First-principles data

r2SCAN gives Ti2MnAg (P4/mmm) a field gradient Vzz (Ti) of 1.04 ×10²¹ V/m², a field gradient's asymmetry (Ti) of 0.00, a quadrupole coupling size (Ti) of 6.19 MHz, a highest NQR line (Ti) of 1.33 MHz, a field gradient Vzz (Mn) of 2.76 ×10²¹ V/m² and a field gradient's asymmetry (Mn) of 0.00.
r2SCAN+rVV10 gives RbAg2SbSe4 (I-42m) an electron mass (in the ab plane) of 0.18 m_e and an electron mass (along c) of 0.26 m_e.